{"formula": "NiMn2Si", "sg": "F-43m", "xc": "r2SCAN", "absorption cross section per unit volume of a small sphere in water from 400 to 700 nm [μm²/μm³]": 12, "absorption cross section per unit volume of a small sphere in water from 700 to 1350 nm [μm²/μm³]": 6.4}
{"formula": "Mg8AuSn2", "sg": "Immm", "xc": "r2SCAN", "absorption cross section per unit volume of a small sphere in water from 400 to 700 nm [μm²/μm³]": 7.6, "absorption cross section per unit volume of a small sphere in water from 700 to 1350 nm [μm²/μm³]": 2.8}